{"formula": "clean Co(0001) surface", "case": "surface Co atom (bonded to 9 Co, and to Hf of the adsorbate; 0.2 Å below the adsorbate-free surface's top heavy atom) beside intact adsorbed HfCl4, adsorption density 1.19 nm⁻²", "xc": "PBEsol ΔSCF on r2SCAN+rVV10 geometries", "remark": "its lab check passed, but had no case like this; about the mean of a spin-split line", "Co 2p3/2 chemical shift referenced to the substrate's own Co 2p3/2 line [eV]": 0.05}
{"formula": "bare CoSi2(111), ending in a Si-Co-Si trilayer", "case": "surface Co atom (bonded to 7 Si, and to Sn of the adsorbate; 0.4 Å below the adsorbate-free surface's top heavy atom) beside reacted Sn(NMe2)4 (split into C6H18N3Sn (on Co and Si) and C2H6N (on Si)), coverage 0.91 per nm²", "xc": "PBEsol ΔSCF on r2SCAN+rVV10 geometries", "remark": "its lab check passed, but had no case like this; other products may be lower", "Co 2p3/2 chemical shift referenced to the substrate's own Co 2p3/2 line [eV]": -0.20}